DFT results

At the HSE06 ΔSCF on r²SCAN+rVV10 geometries level, a C atom (bonded to 3 H and Al) of intact adsorbed AlHMe2 on monoclinic HfO2(-111) hydroxylated to 2.3 bridged and 2.3 terminal OH groups/nm² (adsorption density 0.76 nm⁻²) (remark: its lab check passed, but had no case like this; a bond of the surface opens) shows a BE(C 1s) relative to E_vac of the surface prior to adsorption (single-line experimental calibration) of 287.80 eV.